Simulation summary

According to PBE, Pb3 Se1 Sn1 Te3 (#123) has a lattice constant a of 4.558 Å, a lattice constant c of 12.91 Å, a density of 7.443 g/cm³, a mean distance to the nearest neighbour of 3.178 Å and a shortest distance between two atoms of 3.131 Å.